CuGeAsTe(103) surface (I212121) by r²SCAN+rVV10 → surface energy 0.66 J/m2
U2C2Se(0001) surface (P-3m1) by r²SCAN+rVV10 → surface energy 1.28 J/m2
ordered Sn0.9375Ge0.0625O2(211) surface (Fmmm) by r²SCAN → surface energy 1.71 J/m2
ordered Sr0.5Ca0.5N(31-1) surface (C2/m) by r²SCAN → surface energy 0.59 J/m2
ordered ErGa0.5Al1.5(11-20) surface (R-3m) by r²SCAN → surface energy 1.52 J/m2
hexagonal tripotassium bismuthide(10-10) surface (P63/mmc) by r²SCAN+rVV10 → surface energy 0.25 J/m2
BaBiSb(10-2) surface (P21/m) by r²SCAN+rVV10 → surface energy 0.48 J/m2
NaSiP(10-12) surface (P63mc) by r²SCAN+rVV10 (remark: may be polar) → surface energy 0.91 J/m2
SnSi4Te4Se (R3m), (11-20) surface by r²SCAN+rVV10 → surface energy 0.49 J/m2
NaCl-type indium(II) telluride(210) surface by RPBE (remark: perhaps lowered by a distortion) → surface energy 0.12 J/m2
ZnInGeAs3(112) surface (I-42d) by r²SCAN+rVV10 (remark: may be polar) → surface energy 0.88 J/m2
Sc5Te2(110) surface (Cmcm) by PBEsol → surface energy 1.04 J/m2